Si0.36Al0.31Ti0.17Na0.16O1.605 glass / r²SCAN (remark: a learned potential made the glass) / static dielectric constant 7.125
amorphous Ti60Sc26Si14 oxide / r²SCAN (remark: a learned potential made the glass) / static dielectric constant 19.541
Ge23S38Sb20Te19 glass / r²SCAN (remark: a learned potential made the glass) / static dielectric constant 21.390
amorphous Si65Mg23B12 oxynitride with 22% N / r²SCAN (remark: a learned potential made the glass) / static dielectric constant 6.402